compound; method; remark; result
Fe3Hf/ZrO2; r2SCAN with HSE06 band edges; "a learned potential made the glass; doubtful"; hole injection barrier 4.027 eV
NiSi on amorphous Al2O3; r2SCAN with HSE06 band edges; "a learned potential made the glass; doubtful"; hole injection barrier 3.949 eV
TiV/Al2O3; r2SCAN with HSE06 band edges; "a learned potential made the glass; doubtful"; hole injection barrier 4.684 eV
TbZn(110) contact on Bi2Se3(0001); r2SCAN+rVV10 with HSE06 band edges; "this method failed a lab check: a barrier's change between two metals on one substrate; 4f levels left out"; hole injection barrier 1.21 eV
crystalline W3Al/HfO2; r2SCAN with HSE06 band edges; "a learned potential made the glass; doubtful"; hole injection barrier 4.003 eV
crystalline Nb3VN4 on amorphous HfO2 with 4.5 O/nm² between them; r2SCAN with HSE06 band edges; "a learned potential made the glass; doubtful"; hole injection barrier 3.175 eV
B0.7Nb0.3O1.8/4H-SiC insulator-semiconductor interface; r2SCAN with hybrid band edges; a learned potential made the glass; band offset VBM(4H-SiC) − VBM(B0.7Nb0.3O1.8) 2.834 eV
crystalline Mo3Nb on amorphous HfO2 with 7 O/nm² between them; r2SCAN with HSE06 band edges; "a learned potential made the glass; doubtful"; hole injection barrier 3.534 eV
crystalline VC/ZrO2; r2SCAN with HSE06 band edges; "a learned potential made the glass; doubtful"; hole injection barrier 3.566 eV
Y0.7Ti0.3O1.41N0.16/GaN insulator-semiconductor interface; r2SCAN with hybrid band edges; a learned potential made the glass; band offset VBM(GaN) − VBM(Y0.7Ti0.3O1.41N0.16) 0.544 eV
Sc0.6Nb0.4O1.38N0.35/GaN insulator-semiconductor interface; r2SCAN with hybrid band edges; a learned potential made the glass; band offset VBM(GaN) − VBM(Sc0.6Nb0.4O1.38N0.35) 0.028 eV
Ir3Sb/ZrO2; r2SCAN with HSE06 band edges; "a learned potential made the glass; doubtful"; hole injection barrier 3.139 eV